Crystal; Space group; Case; Method; Remark; Result
WV₁₂Ta₆TiS₃₈; P-3, No. 147; -; r2SCAN; -; "site magnetic moment (max.) 1.42 μ_B; magnetisation μ0M 0.19 T; magnitude of the spin polarization at the Fermi level 100 %"
cubic perovskite potassium magnesium fluoride; -; -; r2SCAN; -; calculated Eg 8.30 eV
TaHf₃ScC₅; R-3m, No. 166; -; r2SCAN; -; "rigidity modulus 181 GPa; elastic modulus 433 GPa"
Sr₆C; Pnma, No. 62; -; r2SCAN+D3; -; calculated Eg 0.00 eV
In₂Pb₃Te₃I₂; Cmcm, No. 63; -; r2SCAN; -; volume 36.8 Å3/atom
Cu₅Sb₄Te₅; R3m, No. 160; -; r2SCAN; -; E_f -0.07 eV per atom
IrNi₉Ge₂; Cmmm, No. 65; -; r2SCAN; -; bulk modulus B0 214 GPa
Pt₅Ni; Cmmm, No. 65; neutral vacant nickel site; r2SCAN; -; vacancy-induced change in total magnetic moment -2.12 μ_B
CaPdZnSi2; I-4m2; -; r2SCAN; -; E_f -0.61 eV per atom
Cu₃LaAs₂; P-3m1, No. 164; -; r2SCAN; -; net magnetization 0.00 μB per atom
CaCoAlO4; Pnma; -; r2SCAN; -; E_f -2.59 eV per atom
PrPaO4; C2/m; -; HSE06; 4f levels left out; calculated minimum direct energy gap 4.80 eV